Simulation summary

Q: What does r²SCAN give for triclinic Co₂Rh₄Ni₅ [P-1, no. 2]?
A: The electronic DOS in a window of about ±0.4 eV centered on the Fermi energy is 1.091 states/eV per atom, the spin polarisation in the vicinity of the Fermi level is -40.66 % and the maximum local spin moment is 2.084 Bohr magnetons.

Task: estimate the sX-LDA result for trigonal NaBaVF₆ [P312, no. 149] (+1% biaxial strain in the (0001) plane, other dimensions held).
Answer: magnetization M 0.2 μ_B/atom